Sr<sub>2</sub>Ag<sub>3</sub>Zn<sub>4</sub>Sn (No. 115) by r2SCAN => hyperbolic window width 0.00 eV, interband ε<sub>2</sub> averaged over 800–2500 nm 44
YPt<sub>3</sub>Si (No. 107) by r2SCAN => hyperbolic window width 0.00 eV, interband ε<sub>2</sub> averaged over 800–2500 nm 34
La<sub>2</sub>PtGa<sub>7</sub> (No. 99) by r2SCAN => hyperbolic window width 0.00 eV, interband ε<sub>2</sub> averaged over 800–2500 nm 53
Sr<sub>2</sub>NiZn<sub>3</sub> (No. 25) by r2SCAN => hyperbolic window width 0.00 eV, interband ε<sub>2</sub> averaged over 800–2500 nm 25
Mg<sub>8</sub>CuIn<sub>2</sub> (No. 71) by r2SCAN => hyperbolic window width 0.00 eV, interband ε<sub>2</sub> averaged over 800–2500 nm 45
Ca<sub>4</sub>IrPd (No. 15) by r2SCAN => hyperbolic window width 0.00 eV, interband ε<sub>2</sub> averaged over 800–2500 nm 32
Ca<sub>3</sub>Cu<sub>3</sub>Ga (No. 12) by r2SCAN => hyperbolic window width 0.00 eV, interband ε<sub>2</sub> averaged over 800–2500 nm 38
SrYRh<sub>2</sub>In<sub>4</sub> (No. 38) by r2SCAN => hyperbolic window width 0.00 eV, interband ε<sub>2</sub> averaged over 800–2500 nm 30
La2MgAu3Zn4 (P-4m2) by r2SCAN => hyperbolic window width 0.00 eV, interband ε<sub>2</sub> averaged over 800–2500 nm 35
AuSiTe (No. 62) by r2SCAN+rVV10 => hyperbolic window width 1.31 eV, interband ε<sub>2</sub> averaged over 800–2500 nm 8.0
Zr<sub>2</sub>CSb (No. 194) by r2SCAN => hyperbolic window width 0.00 eV, interband ε<sub>2</sub> averaged over 800–2500 nm 29
Ti4CuZn5 (P4/mmm) by r2SCAN => hyperbolic window width 0.00 eV, interband ε<sub>2</sub> averaged over 800–2500 nm 29
Ca<sub>2</sub>NiIr<sub>2</sub> (No. 71) by r2SCAN => hyperbolic window width 0.63 eV, interband ε<sub>2</sub> averaged over 800–2500 nm 15
Ag<sub>2</sub>Zn<sub>9</sub>Al (No. 123) by r2SCAN => hyperbolic window width 0.00 eV, interband ε<sub>2</sub> averaged over 800–2500 nm 71
BaSrZn<sub>4</sub> (No. 44) by r2SCAN => hyperbolic window width 0.00 eV, interband ε<sub>2</sub> averaged over 800–2500 nm 38
SrRhAl<sub>5</sub> (No. 123) by r2SCAN => hyperbolic window width 0.00 eV, interband ε<sub>2</sub> averaged over 800–2500 nm 29